First-principles data

Task: estimate the r2SCAN+rVV10 result for Ag₅LaTe₄ (Immm).
Answer: nearest-neighbour Ag–Te distance 2.79 Å and nearest-neighbour La–Te distance 3.24 Å

Q: What does r2SCAN+rVV10 give for C8H6Br4 (P-1)?
A: The carbon 2p occupation number per atom is 3.1, the hydrogen 1s occupation number per atom is 0.7, the centroid of the occupied H 1s PDOS (E_VBM = 0) is -5.84 eV, the bromine 4p occupation number per atom is 5.1 and the centroid of the occupied Br 4p PDOS (E_VBM = 0) is -2.03 eV.

Q: What does r2SCAN+rVV10 give for V₂CsS₃ (Cmcm)?
A: The nearest-neighbour V–S distance is 2.25 Å and the nearest-neighbour Cs–S distance is 3.61 Å.

Task: estimate the r2SCAN+U result for Ca2FeSbO6 (I4/m).
Answer: m* of holes parallel to the (001) plane 1.1 mₑ

Task: estimate the HSE06 result for ordered FeI₂.₅Br₀.₅ (P1).
Answer: magnitude of the largest Fe magnetic moment within atomic spheres 3.82 μ_B, magnitude of the largest I magnetic moment within atomic spheres 0.16 μ_B and magnitude of the largest Br magnetic moment within atomic spheres 0.16 μ_B

Task: estimate the r²SCAN result for Cu₂Pd₃Rh (P4/mmm).
Answer: nearest-neighbour Pd–Cu distance 2.61 Å and nearest-neighbour Rh–Pd distance 2.74 Å

Q: What does r²SCAN give for Ru₂UAc (R3̄m)?
A: The Fermi-level DOS projected onto Ac 6d orbitals (per eV per Ac atom) is 0.44, the Fermi-level DOS projected onto Ac 5f orbitals (per eV per Ac atom) is 0.079, the Fermi-level DOS projected onto U 6d orbitals (per eV per U atom) is 0.40, the Fermi-level DOS projected onto U 5f orbitals (per eV per U atom) is 1.01 and the Fermi-level DOS projected onto Ru 4d orbitals (per eV per Ru atom) is 0.17.

Q: What does r²SCAN give for AuPt₂Mg₆ (Immm)?
A: The formation energy is -0.59 eV/atom.

Q: What does r²SCAN give for InZn₂Y (Pmma)?
A: The formation energy is -0.40 eV/atom.

Q: What does r²SCAN give for Pd₃HgO₆ (Cmmm)?
A: The nearest-neighbour Pd–O distance is 1.99 Å and the nearest-neighbour Hg–O distance is 2.35 Å.

Task: estimate the r²SCAN result for CrAlSe₃ (Pnma).
Answer: mean Al Bader volume 6.2 Å³, mean Cr Bader volume 10.9 Å³ and mean Se Bader volume 33.7 Å³

Task: estimate the r²SCAN result for V₂TlCsO₆ (C2/c).
Answer: nearest-neighbour V–O distance 1.63 Å, nearest-neighbour Tl–O distance 2.74 Å and nearest-neighbour Cs–O distance 3.11 Å